Simulation summary

According to DD-PBE0 on r2SCAN geometries, an added Ir atom in a-GeO2 (total charge +1, EF halfway between the band edges, sample mean over cells with the metal at each cell's lowest-energy site) (remark: not checked against measurements; a learned potential made the glass) has an E_sol vs. isolated Ir atom of -3.87 eV.
According to r2SCAN, Ag(Al) in Ti2AlN in P63/mmc (remark: not checked against measurements) has a heat of solution of silver (references: bulk Ag and bulk Al) of 1.23 eV.
According to HSE06 on r2SCAN geometries, an added Ga atom in a-ZrO2 (total charge +1, EF halfway between the band edges, sample mean over cells with the metal at each cell's lowest-energy site) (remark: not checked against measurements; a learned potential made the glass) has an E_sol vs. isolated Ga atom of -2.48 eV.
At the HSE06 on r2SCAN geometries level, densified a-SiO2 with one extra La atom (for q = 0, averaged over cells with only the lowest-energy site of each counted) (remark: not checked against measurements; the glass is a bond-switching model; charge or spin leaves the guest in some cells) shows an E_sol vs. isolated La atom of -3.48 eV.
According to PBEsol on rescaled r2SCAN geometries, S trapped at a vacancy of Si in TiSi2 in Cmcm (lowest-energy Si site, S coordinated by 8 Si and 4 Ti, vacancy formation energy included, S referenced to S2 gas and Si to the pure element) (remark: not checked against measurements) has a solution energy without ZPE correction of 0.07 eV and an E_sol incl. r2SCAN ZPE of 0.10 eV.
According to HSE06 on r2SCAN geometries, an extra W atom in organosilicate glass (SiCOH), CH2 bridge fraction 25% (total charge +3, EF halfway between the band edges, sample mean over cells with the metal at each cell's lowest-energy site) (remark: not checked against measurements; the glass is a bond-switching model) has an E_sol vs. isolated W atom of 2.82 eV.
According to RPBE on rescaled r2SCAN geometries, F trapped at a vacancy of V in VN in P-6m2 (F next to 2 V and 4 N, including the vacancy's formation, F taken from HF with release of H2, removed V referred to the pure element) (remark: not checked against measurements) has a solution energy without ZPE correction of 6.86 eV and an E_sol incl. r2SCAN ZPE of 6.85 eV.
According to optB86b-vdW on r2SCAN geometries, Rh(Si) in TiSi in Pnma (Δμi ≤ 0 and vacancy E_f ≥ 0 as the only bounds on the rich limits, no limits from other compounds) (remark: not checked against measurements) has a Rh impurity formation energy in the Ti-rich limit, referenced to bulk Rh of -0.56 eV and a Rh impurity formation energy in the Si-rich limit, referenced to bulk Rh of 0.99 eV.
According to r2SCAN+rVV10 on rescaled r2SCAN geometries, He trapped at a vacancy of Si in VSi2 in P6222 (He next to 7 Si and 5 V, including the vacancy's formation, He taken from He gas, removed Si referred to the pure element) (remark: not checked against measurements) has a solution energy without ZPE correction of 4.32 eV and an E_sol incl. r2SCAN ZPE of 4.41 eV.
According to RPBE on r2SCAN geometries, Sc on Si's site in RuSi in Pm-3m (remark: not checked against measurements) has a heat of solution of scandium (references: bulk Sc and bulk Si) of -0.74 eV.
At the RPBE on rescaled r2SCAN geometries level, P trapped at a vacancy of Si in CoSi in P213 (P next to 7 Co and 6 Si, including the vacancy's formation, P taken from PH3 with release of H2, removed Si referred to the pure element) (remark: not checked against measurements) shows a solution energy without ZPE correction of 0.66 eV and an E_sol incl. r2SCAN ZPE of 0.49 eV.
According to r2SCAN+rVV10 on r2SCAN geometries, an extra Sc atom in organosilicate glass (SiCOH) with two methyl groups to three Si (charge +2, Fermi level at mid-gap, mean over cells' lowest sites) (remark: not checked against measurements; the glass is a bond-switching model) has an insertion energy relative to bulk Sc of 0.61 eV and an E_sol vs. isolated Sc atom of -3.59 eV.
At the RPBE on rescaled r2SCAN geometries level, Ar(i) in RhAl in Pm-3m (lowest-energy site, Ar coordinated by 2 Al and 4 Rh, relative to Ar gas) (remark: not checked against measurements; the small cell strains the interstitial, raising its energy) shows a solution energy without ZPE correction of 12.82 eV and an E_sol incl. r2SCAN ZPE of 12.88 eV.
At the PBEsol on rescaled r2SCAN geometries level, P trapped at a vacancy of Hf in HfN in Fm-3m (P next to 1 N, including the vacancy's formation, P taken from PH3 with release of H2, removed Hf referred to the pure element) (remark: not checked against measurements) shows a solution energy without ZPE correction of 5.60 eV and an E_sol incl. r2SCAN ZPE of 5.43 eV.
According to RPBE on r2SCAN geometries, Co(Ni) in Ni2Al3 in P-3m1 (Δμi ≤ 0 and vacancy E_f ≥ 0 as the only bounds on the rich limits, no limits from other compounds) (remark: not checked against measurements) has a Co impurity formation energy in the Ni-rich limit, referenced to bulk Co of 0.36 eV and a Co impurity formation energy in the Al-rich limit, referenced to bulk Co of -1.12 eV.
According to RPBE on rescaled r2SCAN geometries, B(i) in Au in Fm-3m (ground-state site, B–Au coordination number 6, boron uptake from B2H6 with H2 evolution) (remark: the same calculation in r2SCAN missed its lab check on heats of solution) has a solution energy without ZPE correction of 1.90 eV and an E_sol incl. r2SCAN ZPE of 1.56 eV.